Simulation summary

Task: estimate the r2SCAN result for Ba4 Bi3 Li1 O11 (Amm2).
Answer: total magnetic moment per atom 0.00 Bohr magnetons per atom

Task: estimate the HSE06 result for O7 Si2 Y2 (Fd-3m).
Answer: theoretical lowest direct bandgap 6.82 eV and theoretical E_gap with SO coupling 6.71 eV

Q: What does r2SCAN give for the (210) surface of NiRhBe2 (Fm-3m) (no spin)?
A: The workfunction is 4.57 eV.

Task: estimate the the study of a defect in HSE06 (with r2SCAN's lattice and size correction) result for Ni in an interstitial position (Ni_i) in Al2 C1 Te1 (I-42d).
Answer: HSE06 donor charge transition level below the conduction band minimum 0.33 eV and deepest defect transition level measured from the nearer of the VBM and CBM (HSE06) 0.33 eV

Task: estimate the r2SCAN+rVV10 result for Cu1 Ge1 In1 S4 (I-4).
Answer: enthalpy of formation -0.54 eV atom⁻¹

Q: What does HSE06 give for Mg2HgSe3 (Cc)?
A: The theoretical E_g is 2.15 eV.

Task: estimate the a fit to the RPA's screening (on r2SCAN's bands) result for Lu1 O4 Y1 (Cm).
Answer: reciprocal screening length 1.48 Å⁻¹

Task: estimate the r2SCAN result for a (010)-oriented Ba3 O7 Ti2 surface (Fmm2).
Answer: surface energy 0.42 J m-2

Task: estimate the the study of a defect (r2SCAN+rVV10, against HSE06's band edges, with one trapped carrier's self-interaction removed) result for Bi substituting for Te (Bi_Te) in Cd3 Mg1 Te4 (P-43m).
Answer: E_form (mid-gap Fermi level, growth conditions favoring the defect) 1.11 eV

Q: What does r2SCAN+rVV10, averaged at 300 K give for Ga4 O8 Sn1 (C2/m)?
A: The average effective mass of holes is 4.50 m_e.

Task: estimate the r2SCAN+rVV10 result for NbIrTe5 (Cmcm).
Answer: mean atomic volume 27.3 Å3/atom

Q: What does r2SCAN give for a (100)-oriented N2 W1 surface (Fd-3m)?
A: The surface energy is 1.10 J m-2.